Simulation summary

When interstitial molecular O₂ in amorphous In-Ga-Zn-O with In:Ga:Zn of 3:1:2 (charge -2, as a peroxide ion, with O bonded to Ga at 2.01 Å, In at 2.27 Å, and O bonded to Ga at 2.01 Å, In at 2.42 Å) is calculated with DFT-r2SCAN (remark: a learned potential made the glass; in a larger cell the conduction band may take its electrons), the O-O bond length is 1.473 Å, the highest harmonic wavenumber of the defect's atoms, with the host held is 894 cm-1 and the mean Bader charge of that O is -0.71 e. We ran ωB97M-V//PBE0-D3(BJ) on the gas-phase reaction AuCl(CNMe) → AuCl + CNMe (CNMe: methyl isocyanide) (remark: this method missed its lab check) and found that its bond dissociation enthalpy at 298 K is 246.8 kJ/mol, its Gibbs energy of reaction at 298 K and 1 bar is 201 kJ/mol, its Gibbs energy of reaction at 500 K and 1 bar is 168 kJ/mol and its Gibbs energy of reaction at 700 K and 1 bar is 136 kJ/mol. When the dissociation of adsorbed NH₂NH into adsorbed NH₂N and H on Cu(111) is calculated with rev-vdW-DF2, the N-H distance in the transition state (breaking bond) is 1.52 Å, the magnitude of the transition state's imaginary frequency (rigid slab) is 843 cm-1, the net Bader charge on the adsorbate in the transition state is -0.47 e and the zero-point correction to the forward barrier is -0.26 eV. We ran r²SCAN+rVV10 on monoclinic (P21/c) Hf0.5Zr0.5O2 with Y on 6.25% of the cation sites and compensating vacancies on 1.56% of the O sites (clamped to the polar phase's (111) plane at +1% biaxial strain, in its own lowest orientation, one quasi-random Hf15Zr15Y2O63 cell) (remark: not checked against measurements; the monoclinic phase is strongly distorted) and found that its energy relative to the polar Pca21 film is 55.9 meV per formula unit.